[a learned potential] tetragonal LiPt2Al in I4/mmm, tetragonal: height above the crystal of the lowest other structure that a search finds, as a learned potential, and not DFT, relaxes both = 11 meV per atom